Simulation summary

Task: estimate the HSE06 result for Ga on Si's site next to interstitial Ni in diamond cubic Si (Fd-3m) (charge 0, spin 1/2, about Cs symmetry, nucleus: Ni with 5 Si at 2.31 to 2.36 Å and 1 Ga at 2.37 Å, part of the defect and with the most spin) (remark: transition-metal guests' couplings missed their lab check; much of the isotropic part may be the PAW potential's error; the orbital term is left out, and may be large).
Answer: A_iso(⁶¹Ni) 55.2 MHz